* Y2BiTeO8 in Cmmm: r²SCAN density of states at the Fermi energy including spin-orbit interaction 0.14 per eV per atom
* OsRb2Br4F2 in C2/m, monoclinic: r2SCAN+rVV10 shifted to the HSE06 gap refractive index for 589 nm light polarised at an angle of 48° to the a-axis 1.74, refractive index along the b axis at 589 nm 1.95, n at 589 nm along the indicatrix axis 10° from the crystallographic c axis 1.97
* SrCmAtO6 in P-31c, trigonal: r²SCAN formation energy per atom -1.81 eV atom⁻¹
* LaIrIn in Pnma: r²SCAN electron occupation of the 5s subshell per indium atom 1.1, DOS-weighted average of E − EF over occupied In 5s states -5.92 eV, electron occupation of the 5p subshell per indium atom 2.0, DOS-weighted average of E − EF over occupied In 5p states -2.86 eV
* TaFeSe3 in P2_1/m, monoclinic: r2SCAN+rVV10 Fe 3d partial density of states at the Fermi level per eV per Fe atom 0.14, Ta 5d partial density of states at the Fermi level per eV per Ta atom 0.13, Se 4p partial density of states at the Fermi level per eV per Se atom 0.066
* Na2Y2NpSe6 in C2/m: r2SCAN+rVV10 size of the spin moment per neptunium atom with spin-orbit interaction included 2.88 μB
* Pd5Mg4Ca in P4/mmm, tetragonal: r²SCAN 11 component of the elastic stiffness tensor in Voigt notation 95.6 GPa, 12 component of the elastic stiffness tensor in Voigt notation 89.9 GPa, 13 component of the elastic stiffness tensor in Voigt notation 82.5 GPa, 33 component of the elastic stiffness tensor in Voigt notation 131 GPa, 44 component of the elastic stiffness tensor in Voigt notation 48.1 GPa, 66 component of the elastic stiffness tensor in Voigt notation 47.4 GPa
* PdAg2Br2Cl2 in Cmce, orthorhombic: r2SCAN+rVV10 shifted to the HSE06 gap refractive index extrapolated to infinite wavelength 2.23, electronic contribution to the dielectric constant 4.95, optical constant n at 589 nm 2.46, double refraction at long wavelengths 0.080, birefringence at 589 nm 0.134, photon energy at which the direct absorption coefficient reaches 1 μm⁻¹ 2.20 eV